First-principles data

Compound & Symmetry & Functional & Remark & Energy of mixing from HgTl2F2 and HgTl2Cl2 in the I4/mmm structure [meV/atom] \\
\hline
Hg$_2$Tl$_4$Cl$_3$F & C222, #21 & PET-MAD-S 1.6 (machine-learned potential) & doubtful: the cell and its end members may not have kept one structure & 26.32 \\
HgTl2ClF & I-4m2 & WC & doubtful: it includes the strain energy of another functional's geometry & 90.56 \\